crystal & symmetry & case & method & remark & net spin moment [Bohr magnetons per atom] \\
\hline
ilmenite-type MnSnO$_3$ & R$\bar{3}$, No. 148 & - & MS2 & - & 0.00 \\
MnPtPd2Fe4 & Pmmm & - & PBE & - & 2.00 \\
CrTiHfN$_3$ & P3m1, No. 156 & under biaxial strain of +2% in the (0001) plane, other dimensions fixed & PBE & - & 0.32 \\
NaFeMnO$_4$ & Imma, No. 74 & -0.75% strain applied along the [001] axis & PBEsol & - & 0.27 \\
V$_3$As$_2$Se$_3$ & P$\bar{6}$2m, No. 189 & +3% shear deformation between [0001] and [1$\bar{1}$00] & PBEsol & not the ground state & 0.39 \\
orthorhombic perovskite LaCrO3 & - & spins ferromagnetic & PBE+U & - & 0.60 \\
MnFeAl$_2$Sn$_2$ & P$\bar{4}$m2, No. 115 & (001) biaxial strain, ε = -3.6% & PW91 & - & 0.43 \\
Co5PtNi4 & P3m1 & - & LDA & - & 1.15 \\